DFT results

BaPbSO6 (F-43m) by DFT (PBEsol) => volume 15.2 Å^3/atom
orthorhombic InGa3As3Sb (Amm2, #38) by DFT (PBEsol) => volume 25.5 Å^3/atom